DFT results

Task: estimate the r2SCAN meta-GGA result for a neutral palladium vacancy (V_Pd) (site 4 of 4) in Mg2TaPd9 (P4/mmm) (supercell size: 24 atoms).
Answer: density of states N(E) averaged over approximately EF ± 0.4 eV 0.607 states/eV per atom

Q: What does DFT (PBEsol) give for a neutral Pb-on-Fe antisite in Ba3Fe2PbO9 (P-3m1) (30-atom cell)?
A: The density of states N(E) averaged over approximately EF ± 0.4 eV is 0.245 states/eV per atom, the spin polarisation of the electronic states near the Fermi level is -43.22 %, the net spin magnetic moment per cell is 11.27 Bohr magnetons and the maximum atom-resolved spin moment is 3.036 Bohr magnetons.

Q: What does HSE06 hybrid DFT give for Ta8Nb5 (P-1)?
A: The density of states N(E) averaged over approximately EF ± 0.4 eV is 1.072 states/eV per atom.

Task: estimate the HSE06 hybrid DFT result for RuCo2CuAl4 (P4/mmm).
Answer: density of states N(E) averaged over approximately EF ± 0.4 eV 0.207 states/eV per atom

Q: What does r2SCAN meta-GGA give for a neutral niobium vacancy (V_Nb) in Ba3Nb4O12 (Im-3m) (supercell size: 38 atoms)?
A: The density of states N(E) averaged over approximately EF ± 0.4 eV is 0.237 states/eV per atom.

Task: estimate the HSE06 hybrid DFT result for Pt10NiPd (Cm) (remark: doubtful).
Answer: density of states N(E) averaged over approximately EF ± 0.4 eV 0.700 states/eV per atom, spin polarisation of the electronic states near the Fermi level -2.17 %, maximum atom-resolved spin moment 1.565 Bohr magnetons and alloy formation enthalpy from the Amm2 parent compounds Pt5Ni and Pt5Pd 3.171 meV/atom

Q: What does vdW-DF-C09 give for a neutral O interstitial in RuPd7 (Fm-3m) (32-atom cell)?
A: The density of states N(E) averaged over approximately EF ± 0.4 eV is 1.563 states/eV per atom.

Q: What does SG4 give for lead substituting for tin (Pb_Sn) in Ni2AuSn (I4/mmm) (site fraction 1/8)?
A: The density of states N(E) averaged over approximately EF ± 0.4 eV is 0.575 states/eV per atom.

Q: What does DFT (PBEsol) give for arsenic substituting for tellurium (As_Te) (site 2 of 3) in In4HgTe3 (P2/c) (site fraction 1/12)?
A: The density of states N(E) averaged over approximately EF ± 0.4 eV is 0.375 states/eV per atom.

Q: What does DFT (PBEsol) give for SrCaPt8B2 (P-31m)?
A: The density of states N(E) averaged over approximately EF ± 0.4 eV is 0.509 states/eV per atom.

Task: estimate the DFT (PBEsol) result for a neutral native calcium interstitial (Ca_i) in CaLaPt4Sn2 (P-6m2) (supercell size: 32 atoms).
Answer: density of states N(E) averaged over approximately EF ± 0.4 eV 0.452 states/eV per atom

Q: What does HSE06 hybrid DFT give for Ta2W (C2/m)?
A: The density of states N(E) averaged over approximately EF ± 0.4 eV is 0.787 states/eV per atom.

Task: estimate the AM05+SOC result for Mn2Co3PtNi2 (Cmmm).
Answer: density of states N(E) averaged over approximately EF ± 0.4 eV 1.516 states/eV per atom, maximum atom-resolved spin moment 3.036 Bohr magnetons and maximum on-site orbital magnetic moment (absolute value) 0.082 Bohr magnetons

Task: estimate the v2-sregTM result for vanadium substituting for hafnium in ScHfZr6 (Amm2) (site fraction 1/4).
Answer: density of states N(E) averaged over approximately EF ± 0.4 eV 1.041 states/eV per atom

Task: estimate the r2SCAN+SOC result for a neutral Th vacancy in ThPtAl (P31m) (54-atom cell).
Answer: density of states N(E) averaged over approximately EF ± 0.4 eV 0.481 states/eV per atom

Q: What does HISS give for scandium substituting for tantalum (Sc_Ta) in A15 Ta3Au (Pm-3n) (16.7% Sc doping)?
A: The density of states N(E) averaged over approximately EF ± 0.4 eV is 0.595 states/eV per atom.